Computed values

At the PET-MAD, by classical dynamics level, Na2O (Fm-3m) (element: Na, temperature: 600, vacancies: 2) shows a log₁₀ D*(Na) (value or upper bound, 600 K, 2% Na vacancies, uMLIP MD) of -6.47 cm²/s, a log₁₀ Na-ion conductivity (or upper bound) at 600 K with 2% Na vacancies from MD with a universal interatomic potential of -1.15 S/cm and an Arrhenius barrier E_act for Na diffusion at a vacancy fraction of 2% on Na sites, by MD with a universal ML force field of 0.24 eV.